Simulation summary

Calculations on a (0001)-oriented α-quartz SiO2 surface (P3_221) (10.9 Å thick film) with DFT (LDA) (remark: doubtful: it includes the strain energy of another functional's geometry) yield a surface formation energy of 2.55 J/m². When SiO2 (quartz, P3121) is measured, the mean surface energy is 0.78 J/m² (powder).
With DFT (PBE), we obtain for a (001)-oriented pyrite-type CdSe2 surface (6.7 Å thick film) an IP of 5.07 eV.